Relaxed structures from a DFT study of a Si vacancy near the interface of Hf0.5Zr0.5O2/SiO2 on Si(001)

They can include metastable forms and reference structures, such as a clean host or a free molecule. Learned potentials proposed many of the starting structures, and made any amorphous part.

A periodic cell (H4Hf17O130Si121Zr16, charge +2), relaxed in r2SCAN:
288
Lattice="10.8885 0 0 0 10.8885 0 1.0861 -0.355 38.0228" pbc="T T T"
O 2.867 2.668 0.176
O 8.338 8.048 0.243
Si 4.042 3.797 0.28
Si 9.473 9.21 0.26
Si 1.596 1.674 0.398
Si 2.021 6.99 0.356
Si 4.127 9.333 0.42
Si 7.525 1.744 0.545
Si 7.216 6.902 0.494
Si 9.199 3.52 0.596
Si 0.258 8.084 1.547
Si 2.836 -0.009 1.615
Si 5.685 2.716 1.654
Si 3.034 5.401 1.724
Si 8.489 10.851 1.713
Si 8.323 5.312 1.808
Si 5.647 8.127 1.75
Si 0.108 2.696 1.856
Si 4.287 1.309 2.977
Si 9.804 6.722 2.999
Si 1.547 9.462 3.003
Si 7.051 9.503 3.048
Si 1.573 4.086 3.069
Si 4.352 6.736 3.131
Si 9.793 1.226 3.196
Si 6.944 4.023 3.169
Si 2.943 2.668 4.383
Si 2.922 8.116 4.401
Si 8.421 8.095 4.375
Si 5.642 10.839 4.392
Si 8.356 2.621 4.46
Si 0.224 5.411 4.453
Si 5.658 5.396 4.54
Si 0.266 10.763 4.5
Si 1.622 1.296 5.793
Si 7.003 1.259 5.807
Si 4.273 4.003 5.809
Si 9.742 4.01 5.788
Si 1.584 6.759 5.797
Si 7.077 6.758 5.81
Si 9.756 9.414 5.808
Si 4.303 9.463 5.776
Si 0.217 2.638 7.138
Si 5.659 2.645 7.144
Si 2.96 -0.065 7.17
Si 2.934 5.389 7.152
Si 8.405 5.375 7.183
Si 0.216 8.07 7.183
Si 5.676 8.104 7.159
Si 8.378 10.769 7.155
Si 4.341 1.292 8.527
Si 9.738 1.261 8.495
Si 1.569 4.033 8.491
Si 7.014 3.994 8.511
Si 4.315 6.726 8.521
Si 1.587 9.438 8.514
Si 9.752 6.726 8.573
Si 7.06 9.403 8.562
Si 2.942 2.671 9.818
Si 5.708 -0.076 9.877
Si 8.382 2.636 9.856
Si 5.666 5.35 9.889
Si 11.126 5.369 9.898
Si 2.972 8.105 9.884
Si 11.063 10.752 9.856
Si 8.372 8.019 9.999
Si 1.598 1.255 11.081
Si 9.745 3.984 11.204
Si 1.593 6.76 11.245
Si 4.385 9.453 11.234
Si 7.091 1.25 11.283
Si 4.284 4.036 11.267
Si 9.715 9.445 11.334
Si 6.997 6.591 11.379
Si 2.999 0 12.445
Si 11.105 2.525 12.426
Si 5.481 2.428 12.456
Si 2.908 5.397 12.638
Si 11.133 8.098 12.644
Si 8.451 5.24 12.729
Si 5.716 8.102 12.666
Si 8.364 -0.091 12.771
Si 1.475 3.946 13.75
Si 1.63 9.598 13.811
O 7.903 4.136 13.908
Si 4.283 1.254 14.047
Si 9.769 1.354 13.996
Si 9.783 6.72 14.004
Si 4.12 6.956 13.989
Si 7.015 9.409 14.192
Si 8.887 3.303 15.001
Si 10.733 4.899 15.1
Si 2.625 2.523 15.159
Si 0.538 0.207 15.251
Si 3.233 8.805 15.317
Si 5.133 10.334 15.324
Si 8.269 7.781 15.479
Si 5.543 6.202 15.601
O 1.592 1.375 15.688
O 7.061 6.639 15.735
O 8.056 2.79 16.306
H 0.571 5.296 16.308
O 3.057 3.374 16.469
O 11.181 10.264 16.633
H 5.422 -0.118 16.718
O 2.466 8.67 16.769
O 4.942 5.617 16.927
O 8.858 8.084 16.969
Si 1.26 9.396 17.639
Si 7.828 2.923 17.933
Si 2.573 3.393 18.035
O 6.418 3.736 17.965
O 10.016 5.961 17.997
O 1.06 3.997 18.136
Si 9.747 7.538 18.247
Si 5.236 4.766 18.307
O 11.185 8.275 18.267
O 9.244 3.549 18.449
O 2.679 1.894 18.58
O 3.773 4.242 18.746
Si 10.508 4.567 18.699
O 7.469 1.596 18.77
O 1.956 10.289 18.775
O 5.866 5.752 19.392
Si 2.069 0.804 19.609
O 8.941 7.805 19.636
O 0.572 1.342 19.93
O 6.632 10.229 19.916
Si 7.492 0.719 20.165
O 10.736 4.862 20.243
O 9.087 0.426 20.367
O 2.945 0.666 20.938
Si 6.392 5.355 20.894
Si 10.344 1.14 21.065
O 7.845 4.692 21.05
Si 9.205 8.129 21.224
Hf 6.018 8.978 21.309
O 7.018 1.392 21.549
O 5.312 4.282 21.486
O 10.436 9.059 21.454
O 6.405 6.84 21.55
O 3.294 5.875 21.66
O 10.024 2.538 21.885
Zr 9.724 4.588 21.881
O 4.182 8.359 21.905
O 7.89 8.773 22.035
O 9.341 6.745 22.108
O 1.587 7.807 22.128
O 2.871 3.255 22.196
Si 3.905 4.482 22.23
O 10.922 0.365 22.367
Si 3.05 7.298 22.378
O 5.389 10.433 22.56
Hf 3.19 1.17 22.862
Zr 0.695 9.321 23.102
O 11.322 4.905 23.175
O 2.574 10.084 23.325
Zr 7.608 6.81 23.4
Hf 6.564 1.016 23.504
O 4.916 2.097 23.603
O 1.572 1.908 23.731
O 6.482 5.17 23.8
O 3.835 4.74 23.873
Hf 10.424 1.636 23.985
O 8.395 2.092 23.975
O 8.872 4.982 23.951
O 3.355 7.313 24.052
O 5.893 7.755 24.114
Zr 4.449 9.329 24.146
Hf 1.874 3.911 24.207
O 11.499 7.905 24.663
O 10.635 -0.169 24.781
Zr 10.447 6.099 24.801
O 6.288 10.274 24.845
O 8.772 7.559 24.867
Zr 7.507 3.724 25.019
Hf 5.043 6.048 24.997
O 3.749 0.456 25.123
O 10.999 3.176 25.289
O 1.417 5.556 25.51
O 6.577 1.776 25.574
O 2.719 3.088 25.923
O 5.606 4.156 25.879
Zr 4.6 2.326 26.007
Hf 2.158 7.407 26.015
O 3.722 8.838 26.049
O 6.736 6.318 26.339
O 3.78 6.128 26.547
O 8.646 9.776 26.588
O 9.808 6.05 26.68
Zr 6.822 -0.226 26.758
Hf 10.531 10.508 26.819
O 1.479 0.851 26.914
O 8.006 3.783 26.932
Hf 8.309 7.629 26.868
O 1.251 9.167 26.909
Zr 3.029 10.517 26.954
O 9.952 1.54 27.072
Hf 0.932 2.784 27.178
O 4.803 0.74 27.429
O 6.516 8.814 27.613
Zr 6.481 4.913 27.88
O 4.994 3.344 28.14
O 1.869 6.936 28.078
O 7.356 1.109 28.216
O 9.921 7.944 28.174
O 10.404 3.963 28.263
Hf 8.882 2.544 28.435
O 2.29 3.785 28.37
Zr 3.271 5.559 28.518
O 7.995 6.165 28.596
Hf 9.931 5.884 28.849
O 5.189 6.338 28.894
O 2.774 9.715 28.935
O 10.609 10.383 28.916
Zr 11.685 8.555 29.052
Zr 5.672 1.772 29.274
O 0.913 1.904 29.42
Hf 5.773 8.294 29.44
O 7.265 3.465 29.452
O 5.445 10.445 29.765
O 3.744 1.484 29.929
O 11.097 6.934 30.206
O 9.249 1.91 30.334
Hf 2.377 2.952 30.262
O 2.976 5.074 30.431
O 7.364 8.156 30.455
Hf 3.614 10.348 30.579
Zr 10.884 0.523 30.654
O 9.529 4.696 30.809
O 4.402 8.435 30.94
O 0.887 9.382 30.972
O 5.825 2.53 31.314
Zr 7.904 3.26 31.468
O 1.986 0.87 31.67
O 1.048 3.711 31.68
Si 10.572 4.514 32.021
Si 7.705 8.411 32.012
O 3.475 3.343 32.168
O 7.084 4.968 32.16
Hf 11.16 7.866 32.213
O 2.392 7.215 32.329
O 9.17 7.864 32.285
O 7.465 9.97 32.344
O 9.88 0.139 32.374
Zr 2.511 5.178 32.527
Si 4.828 2.596 32.6
O 7.78 1.719 32.716
O 11.215 5.818 32.715
O 3.226 9.835 32.753
O 6.504 7.618 32.868
Si 8.394 0.257 32.989
O 4.289 1.109 32.998
O 4.737 5.953 33.036
Hf 4.063 7.952 33.016
Si 2.772 0.475 33.059
O 9.782 3.581 33.134
Si 6.382 5.962 33.186
O 5.435 3.323 33.935
O 11.203 8.702 34.022
O 1.944 0.763 34.385
O 2.438 5.193 34.497
O 8.235 0.048 34.612
O 7.188 5.835 34.604
Si 9.994 3.419 34.787
O 3.419 7.618 34.892
O 11.516 2.864 35.157
O 8.808 2.485 35.335
O 3.49 2.529 35.438
O 9.646 4.886 35.364
O 9.268 7.443 35.353
Si 10.765 8.114 35.444
Si 1.962 1.935 35.51
Si 5.114 2.789 35.451
Si 2.455 6.451 35.509
Si 7.813 1.229 35.623
O 6.204 1.571 35.616
Si 8.496 6.033 35.551
O 11.84 6.971 35.841
O 5.438 3.784 36.716
O 10.806 9.194 36.702
O 1.869 1.238 36.984
O 2.892 5.861 36.974
O 8.162 0.755 37.13
O 7.886 5.945 37.066
H 5.871 9.553 37.242
H 10.787 3.608 37.303
O 4.129 7.843 37.985

A periodic cell (H4Hf17O130Si121Zr16), relaxed in r2SCAN:
288
Lattice="10.8885 0 0 0 10.8885 0 1.0861 -0.355 38.0228" pbc="T T T"
O 2.857 2.707 0.157
O 8.324 8.088 0.217
Si 4.035 3.834 0.304
Si 9.464 9.249 0.282
Si 1.592 1.712 0.426
Si 2.009 7.036 0.391
Si 7.205 6.947 0.514
Si 4.11 9.374 0.46
Si 7.508 1.781 0.587
Si 9.181 3.557 0.629
Si 2.824 0.035 1.65
Si 0.244 8.127 1.571
Si 8.478 -0.003 1.738
Si 5.673 2.76 1.685
Si 3.025 5.442 1.74
Si 8.308 5.36 1.828
Si 5.637 8.168 1.775
Si 0.102 2.737 1.874
Si 4.27 1.356 3.018
Si 9.785 6.77 3.034
Si 1.53 9.508 3.039
Si 1.56 4.132 3.099
Si 7.034 9.547 3.083
Si 9.782 1.271 3.224
Si 6.93 4.078 3.201
Si 4.339 6.777 3.161
Si 5.628 -0.003 4.431
Si 2.925 2.717 4.419
Si 8.402 8.141 4.412
Si 2.912 8.162 4.433
Si 8.347 2.67 4.491
Si 0.212 5.458 4.48
Si 0.251 10.814 4.535
Si 5.647 5.449 4.575
Si 6.987 1.314 5.847
Si 1.598 1.352 5.839
Si 4.264 4.05 5.842
Si 9.723 4.067 5.827
Si 1.57 6.809 5.831
Si 4.283 9.515 5.824
Si 9.732 9.469 5.843
Si 7.05 6.825 5.865
Si 8.358 -0.064 7.201
Si 2.946 -0.004 7.216
Si 5.64 2.693 7.192
Si 11.084 2.699 7.193
Si 2.934 5.441 7.179
Si 8.374 5.423 7.223
Si 11.083 8.123 7.208
Si 5.664 8.183 7.227
Si 1.579 4.085 8.522
Si 1.557 9.495 8.541
Si 4.324 1.347 8.59
Si 9.696 1.322 8.553
Si 6.989 4.044 8.569
Si 4.31 6.771 8.566
Si 9.72 6.789 8.597
Si 7.027 9.515 8.655
Si 11.036 -0.078 9.893
Si 2.949 2.747 9.885
Si 8.323 2.668 9.942
Si 11.124 5.435 9.886
Si 2.956 8.164 9.895
Si 5.715 0.069 10.013
Si 5.637 5.383 9.96
Si 8.344 8.079 10.042
Si 1.592 1.297 11.105
Si 9.771 4.024 11.172
Si 1.551 6.839 11.244
Si 4.374 9.489 11.249
Si 4.264 4.071 11.363
Si 7.003 6.624 11.431
Si 9.653 9.537 11.375
Si 6.959 1.492 11.523
Si 11.089 2.565 12.438
Si 3.011 0.048 12.459
Si 2.875 5.502 12.625
Si 11.116 8.19 12.643
Si 8.563 5.292 12.721
Si 5.653 8.098 12.697
Si 8.272 -0.021 12.832
Si 5.601 2.957 12.973
Si 1.5 3.981 13.732
Si 1.668 9.618 13.801
O 8.157 4.135 13.889
Si 4.277 1.296 14.015
Si 9.776 1.362 14.017
Si 9.852 6.774 14.016
Si 4.144 6.889 14.078
Si 6.948 9.385 14.231
Si 2.606 2.485 15.118
Si 9.04 3.343 15.058
Si 10.841 4.974 15.139
Si 0.537 0.201 15.213
Si 5.716 5.507 15.157
Si 3.231 8.753 15.303
Si 5.071 10.358 15.328
O 7.093 6.362 15.408
Si 8.161 7.627 15.411
O 1.53 1.4 15.715
H 0.725 5.407 16.314
O 8.111 2.908 16.35
O 3.043 3.349 16.428
O 11.125 10.242 16.588
H 5.365 -0.117 16.731
O 5.241 5.157 16.672
O 2.403 8.611 16.744
O 8.675 7.865 16.969
Si 1.185 9.338 17.563
Si 7.935 2.817 17.971
Si 2.622 3.356 17.987
O 9.997 5.858 18.032
O 1.119 3.967 18.174
Si 5.341 4.624 18.187
Si 9.665 7.436 18.197
O 11.073 8.231 18.183
O 6.509 3.519 18.267
O 2.704 1.847 18.541
O 9.341 3.412 18.56
O 7.665 1.384 18.68
O 3.847 4.19 18.671
Si 10.562 4.495 18.723
O 1.869 10.226 18.733
O 5.88 5.704 19.277
Si 2.048 0.748 19.517
O 8.924 7.72 19.638
O 0.572 1.325 19.889
O 6.678 10.118 19.885
Si 7.559 0.596 20.108
O 10.784 4.824 20.275
O 9.129 0.284 20.438
Si 6.382 5.289 20.778
O 2.926 0.584 20.858
Si 10.385 1.072 21.044
O 7.841 4.645 21.017
Si 9.196 8.044 21.212
Hf 6.022 8.868 21.247
O 5.316 4.229 21.43
O 7.036 1.313 21.468
O 6.382 6.748 21.505
O 10.408 8.987 21.497
O 3.286 5.804 21.671
Zr 9.707 4.514 21.843
O 10.036 2.459 21.874
O 4.182 8.286 21.917
O 7.868 8.671 22.025
O 2.876 3.187 22.14
O 9.341 6.666 22.11
O 1.58 7.727 22.14
Si 3.917 4.406 22.192
O 11.027 0.319 22.334
Si 3.048 7.225 22.384
O 5.438 10.33 22.514
Hf 3.145 1.09 22.755
Zr 0.699 9.26 23.095
O 11.31 4.846 23.16
O 2.588 10.014 23.269
Hf 6.604 0.938 23.415
Zr 7.588 6.708 23.362
O 4.907 1.984 23.523
O 1.598 1.869 23.718
O 6.473 5.064 23.83
Hf 10.445 1.587 23.949
O 8.418 2.022 23.94
O 3.86 4.621 23.857
O 8.867 4.919 23.945
O 3.358 7.231 24.055
O 5.888 7.663 24.103
Zr 4.464 9.256 24.107
Hf 1.859 3.875 24.183
O 11.495 7.873 24.677
O 10.641 -0.212 24.761
Zr 10.443 6.069 24.761
O 8.743 7.511 24.826
O 6.279 10.237 24.82
Zr 7.518 3.657 25.042
Hf 5.042 5.967 25.007
O 3.725 0.375 25.057
O 11 3.111 25.271
O 6.591 1.736 25.489
O 1.408 5.515 25.484
Zr 4.551 2.241 25.716
O 2.71 3.053 25.915
O 5.591 4.067 25.952
Hf 2.167 7.361 26.032
O 3.724 8.812 26.03
O 6.723 6.306 26.345
O 3.779 6.086 26.542
O 8.644 9.781 26.548
O 9.799 6.03 26.645
Zr 6.847 -0.203 26.721
Hf 8.314 7.619 26.828
Hf 10.548 10.473 26.81
O 1.476 0.821 26.89
O 8.003 3.776 26.945
O 1.282 9.153 26.899
Zr 3.043 10.509 26.932
O 9.945 1.501 27.081
Hf 0.935 2.759 27.176
O 4.731 0.923 27.35
O 6.516 8.857 27.581
Zr 6.505 4.958 27.931
O 1.897 6.905 28.075
O 9.964 7.953 28.095
O 7.287 1.171 28.178
O 10.397 3.95 28.241
Hf 8.887 2.53 28.434
O 2.248 3.792 28.363
O 4.91 3.695 28.488
Zr 3.363 5.505 28.54
O 8.033 6.203 28.597
Hf 9.966 5.888 28.81
O 5.218 6.449 28.892
O 2.793 9.732 28.921
O 10.625 10.365 28.906
Zr 0.833 8.54 29.035
Zr 5.617 1.902 29.241
O 0.911 1.898 29.411
Hf 5.78 8.382 29.428
O 7.303 3.486 29.454
O 5.417 10.513 29.702
O 3.73 1.527 29.925
O 11.082 6.953 30.184
O 9.25 1.886 30.325
Hf 2.357 2.986 30.256
O 2.905 5.122 30.431
O 7.381 8.237 30.431
Zr 10.891 0.513 30.647
Hf 3.61 10.389 30.575
O 9.555 4.689 30.8
O 4.43 8.506 30.953
O 0.919 9.385 30.958
O 5.847 2.527 31.313
Zr 7.924 3.266 31.474
O 1.98 0.886 31.665
O 1.055 3.703 31.714
Si 10.583 4.525 32.028
Si 7.717 8.437 31.999
O 3.509 3.388 32.13
O 7.086 4.972 32.155
Hf 11.172 7.889 32.217
O 2.405 7.238 32.326
O 9.181 7.88 32.258
O 9.892 0.134 32.372
O 7.474 9.986 32.374
Zr 2.525 5.199 32.546
Si 4.839 2.619 32.593
O 7.808 1.732 32.719
O 11.23 5.839 32.698
O 6.52 7.627 32.836
O 3.217 9.86 32.761
Si 8.414 0.27 33.01
O 4.278 1.135 32.974
O 4.745 5.979 33.031
Hf 4.068 7.981 33.023
Si 2.762 0.499 33.062
O 9.778 3.614 33.145
Si 6.392 5.977 33.18
O 5.436 3.339 33.933
O 11.192 8.729 34.016
O 1.936 0.797 34.384
O 2.449 5.233 34.508
O 8.26 0.08 34.631
O 7.195 5.862 34.596
Si 9.995 3.453 34.806
O 3.425 7.649 34.888
O 11.519 2.896 35.156
O 8.803 2.519 35.334
O 9.264 7.476 35.338
O 3.491 2.553 35.419
O 9.645 4.924 35.367
Si 1.963 1.961 35.527
Si 5.118 2.812 35.463
Si 2.459 6.49 35.53
Si 10.759 8.152 35.453
Si 7.82 1.258 35.648
O 6.208 1.589 35.601
Si 8.493 6.07 35.567
O 11.837 7.003 35.819
O 5.442 3.804 36.721
O 10.806 9.224 36.707
O 1.873 1.266 36.991
O 2.888 5.913 36.99
O 8.162 0.801 37.15
O 7.876 5.991 37.07
H 10.746 3.624 37.319
H 5.851 9.598 37.278
O 4.113 7.889 37.995

A periodic cell (H4Hf17O130Si121Zr16, charge -1, net moment 1 μB), relaxed in r2SCAN:
288
Lattice="10.8885 0 0 0 10.8885 0 1.0861 -0.355 38.0228" pbc="T T T"
O 2.851 2.672 0.126
O 8.321 8.049 0.192
Si 4.026 3.8 0.302
Si 9.456 9.214 0.284
Si 1.587 1.679 0.419
Si 2 7 0.391
Si 4.103 9.334 0.448
Si 7.198 6.915 0.511
Si 7.5 1.742 0.582
Si 9.172 3.517 0.621
Si 2.815 -0.005 1.634
Si 0.235 8.088 1.562
Si 5.661 2.715 1.669
Si 3.014 5.402 1.734
Si 8.466 10.846 1.732
Si 8.297 5.32 1.816
Si 5.628 8.131 1.767
Si 0.095 2.699 1.865
Si 4.262 1.313 3.004
Si 9.777 6.727 3.02
Si 1.523 9.467 3.024
Si 1.552 4.09 3.092
Si 7.027 9.506 3.076
Si 9.775 1.228 3.212
Si 6.917 4.028 3.181
Si 4.333 6.735 3.151
Si 2.918 2.672 4.406
Si 2.902 8.119 4.417
Si 8.395 8.094 4.399
Si 5.617 10.843 4.418
Si 8.334 2.625 4.473
Si 0.202 5.416 4.468
Si 0.242 10.767 4.52
Si 5.636 5.392 4.556
Si 1.592 1.303 5.819
Si 6.977 1.271 5.832
Si 4.25 4.005 5.833
Si 9.711 4.02 5.804
Si 1.56 6.767 5.818
Si 7.045 6.759 5.833
Si 9.725 9.422 5.829
Si 4.275 9.466 5.804
Si 2.939 -0.051 7.195
Si 11.071 2.65 7.159
Si 5.632 2.65 7.178
Si 2.911 5.394 7.17
Si 8.371 5.375 7.205
Si 5.653 8.105 7.181
Si 11.076 8.079 7.2
Si 8.345 10.772 7.18
Si 9.692 1.277 8.521
Si 1.545 4.033 8.502
Si 4.3 6.72 8.548
Si 1.555 9.45 8.53
Si 4.312 1.298 8.566
Si 6.987 4.002 8.552
Si 9.717 6.737 8.589
Si 7.014 9.419 8.594
Si 5.71 -0.041 9.923
Si 8.318 2.61 9.909
Si 2.937 2.718 9.851
Si 5.623 5.333 9.941
Si 11.104 5.379 9.895
Si 2.949 8.112 9.885
Si 11.031 10.774 9.87
Si 8.334 8.028 10.02
Si 1.583 1.27 11.077
Si 9.725 3.984 11.188
Si 1.57 6.77 11.244
Si 4.361 9.453 11.229
Si 4.292 3.973 11.332
Si 9.663 9.485 11.346
Si 6.932 1.358 11.386
Si 6.979 6.588 11.415
Si 2.994 0.026 12.439
Si 11.1 2.555 12.426
Si 2.945 5.455 12.613
Si 11.121 8.142 12.624
Si 8.511 5.278 12.735
Si 5.66 8.089 12.682
Si 8.289 -0.041 12.769
Si 5.732 2.833 12.797
Si 1.52 3.978 13.717
Si 1.632 9.614 13.773
Si 4.31 1.31 13.907
Si 9.761 1.373 13.992
O 8.121 4.223 13.988
Si 9.829 6.768 14.006
Si 4.162 6.905 14.077
Si 6.967 9.411 14.191
Si 2.66 2.491 15.082
Si 9.036 3.353 15.052
Si 10.852 4.973 15.113
Si 0.545 0.223 15.188
Si 3.226 8.777 15.244
Si 5.062 10.381 15.249
Si 5.712 5.661 15.345
Si 8.197 7.718 15.434
O 7.087 6.53 15.615
O 1.587 1.391 15.672
H 0.743 5.412 16.283
O 8.159 2.872 16.365
O 3.082 3.346 16.423
O 11.164 10.284 16.594
H 5.351 -0.093 16.656
O 2.44 8.647 16.725
O 5.07 5.557 16.863
O 8.784 8.009 16.968
Si 1.238 9.378 17.548
Si 7.902 2.92 17.962
Si 2.629 3.38 17.969
O 10.04 5.93 18.026
O 6.495 3.7 18.134
O 1.114 3.979 18.161
Si 5.281 4.764 18.23
Si 9.727 7.513 18.192
O 11.142 8.288 18.231
O 2.71 1.881 18.552
O 9.306 3.509 18.579
O 3.825 4.21 18.713
Si 10.569 4.549 18.699
O 1.923 10.255 18.735
O 7.575 1.537 18.754
O 5.836 5.748 19.399
Si 2.066 0.775 19.515
O 8.956 7.759 19.64
O 0.583 1.337 19.897
O 6.673 10.188 19.914
Si 7.538 0.678 20.132
O 10.796 4.863 20.263
O 9.115 0.356 20.43
O 2.935 0.624 20.872
Si 6.379 5.306 20.857
Si 10.388 1.107 21.044
O 7.844 4.671 21.073
Si 9.21 8.073 21.212
Hf 6.035 8.901 21.248
O 7.035 1.362 21.517
O 5.331 4.226 21.506
O 10.418 9.02 21.509
O 6.389 6.77 21.58
O 3.307 5.826 21.694
Zr 9.735 4.554 21.831
O 10.053 2.494 21.888
O 4.199 8.312 21.944
O 7.879 8.701 22.023
O 9.357 6.701 22.125
O 2.866 3.217 22.177
Si 3.918 4.426 22.227
O 1.595 7.751 22.152
O 11.016 0.345 22.341
Si 3.061 7.25 22.399
O 5.458 10.346 22.532
Hf 3.147 1.112 22.764
Zr 0.706 9.285 23.102
O 11.322 4.875 23.174
O 2.595 10.04 23.281
Hf 6.608 0.962 23.443
Zr 7.603 6.731 23.383
O 4.905 2.002 23.549
O 1.599 1.881 23.737
O 3.86 4.645 23.89
O 6.485 5.087 23.856
Hf 10.446 1.607 23.951
O 8.423 2.045 23.962
O 8.878 4.948 23.965
O 3.368 7.253 24.071
O 5.902 7.685 24.146
Zr 4.477 9.272 24.119
Hf 1.861 3.889 24.198
O 11.508 7.893 24.685
O 10.641 -0.195 24.767
Zr 10.453 6.091 24.774
O 8.759 7.54 24.849
O 6.287 10.253 24.841
Hf 5.053 5.988 25.027
O 3.734 0.387 25.081
Zr 7.532 3.681 25.055
O 11.002 3.131 25.281
O 6.597 1.755 25.511
O 1.415 5.533 25.502
Zr 4.558 2.259 25.732
O 2.714 3.065 25.93
O 5.601 4.085 25.971
Hf 2.176 7.379 26.041
O 3.733 8.828 26.047
O 6.736 6.317 26.365
O 3.786 6.103 26.557
O 8.649 9.796 26.568
Zr 6.85 -0.192 26.738
O 9.806 6.043 26.66
Hf 8.32 7.633 26.844
Hf 10.554 10.487 26.813
O 1.48 0.832 26.896
O 1.286 9.165 26.91
Zr 3.05 10.522 26.944
O 8.012 3.788 26.961
O 9.949 1.513 27.089
Hf 0.937 2.769 27.181
O 4.741 0.933 27.366
O 6.521 8.864 27.591
Zr 6.511 4.965 27.944
O 1.905 6.92 28.087
O 9.965 7.962 28.113
O 7.297 1.179 28.194
O 10.404 3.959 28.251
Hf 8.894 2.54 28.445
O 2.25 3.802 28.369
O 4.912 3.7 28.496
Zr 3.365 5.513 28.546
O 8.037 6.208 28.614
Hf 9.969 5.894 28.821
O 5.221 6.452 28.904
O 2.794 9.742 28.934
O 10.629 10.374 28.911
Zr 0.835 8.547 29.044
Zr 5.622 1.91 29.248
O 0.913 1.904 29.412
Hf 5.779 8.383 29.434
O 7.305 3.49 29.464
O 5.425 10.517 29.711
O 3.732 1.53 29.927
O 11.091 6.952 30.191
O 9.256 1.894 30.334
Hf 2.36 2.989 30.257
O 2.911 5.122 30.436
O 7.38 8.227 30.433
Hf 3.621 10.394 30.584
Zr 10.894 0.516 30.651
O 9.553 4.693 30.803
O 4.431 8.507 30.958
O 0.909 9.385 30.967
O 5.845 2.53 31.316
Zr 7.925 3.267 31.482
O 1.98 0.882 31.663
O 1.052 3.702 31.712
Si 10.581 4.522 32.03
Si 7.714 8.43 32
O 3.504 3.382 32.133
O 7.08 4.974 32.147
Hf 11.169 7.886 32.224
O 2.401 7.236 32.327
O 9.178 7.873 32.258
O 9.888 0.131 32.369
O 7.471 9.981 32.362
Zr 2.521 5.195 32.547
Si 4.835 2.614 32.595
O 7.801 1.723 32.713
O 11.227 5.834 32.703
O 6.516 7.624 32.84
O 3.212 9.854 32.764
Si 8.409 0.263 33.004
O 4.276 1.125 32.961
O 4.74 5.975 33.027
Hf 4.062 7.976 33.03
Si 2.757 0.493 33.062
O 9.771 3.606 33.138
Si 6.387 5.973 33.178
O 5.433 3.33 33.933
O 11.183 8.725 34.018
O 1.925 0.786 34.377
O 2.45 5.218 34.503
O 8.251 0.063 34.62
O 7.19 5.849 34.589
Si 9.988 3.438 34.805
O 3.419 7.634 34.888
O 11.514 2.884 35.142
O 8.793 2.501 35.319
O 9.256 7.46 35.324
O 3.484 2.537 35.401
O 9.638 4.909 35.359
Si 1.956 1.947 35.525
Si 5.111 2.797 35.464
Si 2.453 6.472 35.533
Si 10.75 8.137 35.454
Si 7.812 1.239 35.643
O 6.201 1.57 35.589
Si 8.486 6.054 35.567
O 11.828 6.982 35.8
O 5.435 3.785 36.716
O 10.8 9.203 36.705
O 1.865 1.243 36.978
O 2.873 5.882 36.984
O 8.16 0.77 37.135
O 7.862 5.968 37.06
H 10.729 3.574 37.304
H 5.841 9.552 37.26
O 4.108 7.846 37.978
